Simulation summary

Crystal & Space group & Method & Bulk modulus [GPa] \\
\hline
BaSrMgB2O6 & Cm & PBEsol & 96 \\